[r²SCAN + SOC] ordered ZnSe0.5S0.5 (P-4m2, #115): valence-band split-off energy = 0.23 eV, spin splitting of the valence band = 0.00 meV, spin splitting of the conduction band = 0.00 meV
[r²SCAN + SOC] Ca6Se5S (C2/m, #12): valence-band split-off energy = 0.36 eV, spin splitting of the valence band = 0.00 meV, linear spin-splitting coefficient for holes = 0.00 eV Å, spin splitting of the conduction band = 0.00 meV, SOC-induced spin-splitting parameter α (conduction band) = 0.00 eV Å
[r²SCAN + SOC] cubic perovskite RbPaO3: valence-band split-off energy = 1.64 eV, spin splitting of the valence band = 0.00 meV, linear spin-splitting coefficient for holes = 0.00 eV Å, spin splitting of the conduction band = 0.00 meV, SOC-induced spin-splitting parameter α (conduction band) = 0.00 eV Å
[r²SCAN + SOC] Hg2CdSeS2 (Cmc2_1, #36): valence-band split-off energy = 0.051 eV, spin splitting of the valence band = 0.00 meV, linear spin-splitting coefficient for holes = 0.13 eV Å, spin splitting of the conduction band = 0.00 meV, SOC-induced spin-splitting parameter α (conduction band) = 0.45 eV Å